Simulation summary

Crystal; System; Theory; Remark; Result
β-Si3N4(0001) with no adsorbed species; "band of the rock of CH3 bonded to C (mixed with the rock of CH2 bonded to C and N; the 4th highest in wavenumber of 4 such; one mode per cell) at the reacting site after the step Hf(NEtMe)4 → Hf(NEtMe)3* + NEtMe*, supercell cross-section 1.5 nm²"; PBEsol; "not checked against measurements; the product may have lower forms; rough, from few k-points"; infrared intensity (per cell, summed over both in-plane directions) 1.7 km/mol
pristine Ru(0001); "band of the rock of NH2 bonded to N and Ru (mixed with the twist of NH2 bonded to N and Ru; one mode per cell) at the reacting site after the step N2H4 → NHNH2* + H* (N2H4 dissociates at a bond to H), supercell cross-section 1.0 nm²"; PBEsol; "not checked against measurements; the product may have lower forms"; infrared intensity (per cell, field normal to the surface) 0.0 km/mol